First-principles data

SiO₂ (amorphous, OH surface density 4.1/nm²), etch step (*O)3SiF + CF4(g) → (*O)2SiF2 + *OCF3 (CF4 breaking the Si-O back bond), cleavage of the 1.63 Å bond of the Si initially coordinated by F at 1.58 Å and O at 1.60, 1.61 and 1.63 Å, cell area 1.45 nm² by transition-state theory on r2SCAN+rVV10 (remark: this method missed its lab check on barriers; one patch of a glass that a learned potential made; one site of one small amorphous model; the reference surface relaxed to a lower form; the surface is metastable, as it has a lower form) → log10 reaction rate (s⁻¹ per free site, from gas, 1 Torr, 25 °C) -43.3, log10 reaction rate (s⁻¹ per free site, from gas, 1 Torr, 250 °C) -23.7, log10 reaction rate (s⁻¹ per free site, from gas, 1 Torr, 600 °C) -13.1, log10 of the rate constant in s⁻¹ for reaction from the adsorbed state at 25 °C -38.8, log10 of the rate constant in s⁻¹ for reaction from the adsorbed state at 250 °C -17.0, log10 of the rate constant in s⁻¹ for reaction from the adsorbed state at 600 °C -5.4
Ge(100)-(2×1), with one OH and one H on each dimer, and every OH on the same side of the row, etch step (*Ge)2(*GeH)Ge(OH) + HCl(g) → (*Ge)(*GeH)GeCl(OH) + *GeH (HCl breaking the Ge-Ge back bond), at the Ge that starts bonded to O at 1.80, Ge at 2.44, Ge at 2.45 and Ge at 2.52 Å, whose 2.45 Å bond breaks, 1.28 nm² cell by transition-state theory on HSE06-D3(BJ)//r2SCAN+rVV10 with a ωB97M-V cluster correction (remark: r2SCAN+rVV10 missed its lab check on barriers; a higher saddle may lie on the way; a lower path may exist; the saddle covers only a later part of the step) → log10 reaction rate (s⁻¹ per free site, from gas, 1 Torr, 25 °C) -25.1, log10 reaction rate (s⁻¹ per free site, from gas, 1 Torr, 250 °C) -13.0, log10 reaction rate (s⁻¹ per free site, from gas, 1 Torr, 600 °C) -6.5